First-principles data

| Formula | Space group | Theory | Average volume per atom [Å³ per atom] |
|---|---|---|---|
| Cd3MgO4 | Cmmm, orthorhombic | PBEsol | 12 |